Calculated properties

- Ti$_{2}$Ni$_{2}$Rh$_{2}$GaAl [P-4m2, No. 115]: r2SCAN volume 13 Å³/atom
- P3BrCl14 [I4/m]: HSE06 calculated band gap 2.8 eV
- Ba$_{4}$Sr$_{2}$La$_{2}$Co$_{4}$O$_{15}$ [Cc, No. 9]: r²SCAN+U other spins edge below the valence band top 0.05 eV, other spins edge above the conduction band bottom 0.07 eV
- Mn$_{6}$Ge$_{2}$N [P-4m2, No. 115]: r2SCAN largest spin moment within a sphere 3.65 μB, best other order less best altermagnet -8.1 meV per magnetic atom